DFT results

When Ba4Pd3Pt (space group Pmm2, no. 25) is calculated with DFT-r2SCAN, the reflectance (450 nm) is 40 %, the reflectance (550 nm) is 43 %, the reflectance (633 nm) is 41 % and the reflectance (650 nm) is 41 %.

We ran r²SCAN+rVV10 on CsNa2Cd2Cl7 (space group I4/mmm, no. 139) and found that its energy above hull is 18 meV/atom, its cohesive energy is 3.07 eV/atom and its density is 3.53 g/cm³.